Simulation summary

crystal & case & method & remark & relative energy (vs. this slab's lowest-energy structure found) [meV per cation] \\
\hline
isolated slab with 6 metal-atom layers built from bulk P42/nmc HfO$_{2}$ in the (110) orientation & orientation referred to a 3.6 Å × 3.6 Å × 5.2 Å cell, in-plane strain ε$_{xx}$ = ε$_{yy}$ = -3%, uncovered faces & r2SCAN+rVV10 & not checked against measurements; it may have no barrier to the lower form; only metastable & 166 \\